r2SCAN+rVV10 gives the etch step (*O)2SiF(OH) + HCl(g) → (*O)2SiClF + H2O(g) (HCl replacing OH) on a-SiO₂ with 4.1 OH/nm² (four-coordinate silicon site, initial bond distances 1.59 Å to fluorine and 1.59, 1.61 and 1.63 Å to oxygen, 1.45 nm² cell) (remark: one patch of a glass that a learned potential made; one site of one small amorphous model; the reference surface relaxed to a lower form; the surface is metastable, as it has a lower form) a zero-point correction to the adsorption energy before reaction of 0.06 eV.